Calculated properties

GeSi2 [I41/amd] / PBEsol / volume 20.8 Å3/atom
GePb5Sn2 [Cmm2], +1% biaxial strain in the (001) plane / HSE06 / computed band gap Eg 0.00 eV
Fr2K2OBrCl [I4mm] / PBEsol / computed band gap Eg 1.08 eV
La3Sb4Sc4Y [I4mm], +3.6% shear strain between [001] and [100] / HISS / computed band gap Eg 0.00 eV
K2CaGe2S4 [C2/m] / SevenNet-0+D3(BJ) (machine-learned potential) / highest Γ-point phonon frequency of the simulation cell 286.0 1/cm
CuLa2LiSi2 [P-6m2] / MACE-MPA-0 (machine-learned potential) / frequency of the lowest Γ-point optical mode (negative values denote imaginary frequencies) 64.74 1/cm
Ca3Al2GaSi2NbO14 [C2] / r2SCAN / mass per unit volume 3.709 g/cm3 / average nearest-neighbor distance 1.797 Å / a-axis length 13.92 Å / b 8.045 Å / cell length c 4.933 Å / interaxial angle β in the conventional cell 90.38 °
Al3MgZn2 [Cmmm] / OFR2 / volume 16.1 Å3/atom
WNiP [P-62m] / AM05 (remark: doubtful: the average over energy may be far from the value at the Fermi level itself, and can even change the other way) / density of states N(E) averaged over approximately EF ± 0.2 eV 0.683 states/eV per atom
Ba4CuO6Pd [C2/m] / HSE06 / formation enthalpy -1.99 eV atom⁻¹
AlGaLi2S2Se2 [C2] / PBEsol / K0 46 GPa
GePV [I4mm] / HSE06 / frequency of the lowest Γ-point optical mode (negative values denote imaginary frequencies) 188.4 1/cm
AgO3Se [P2_1/m], +3% biaxial strain in the (001) plane / PBEsol / computed Eg^dir 0.512 eV
LaGa2Sb [P4/mmm] / HSE06 / volume 24.1 Å3/atom
HfPd6Zn [P4/mmm] / LDA / density of states N(E) averaged over approximately EF ± 0.2 eV 0.776 states/eV per atom
AlPtTi [P6_3/mmc] / HSE06 / volume 15.2 Å3/atom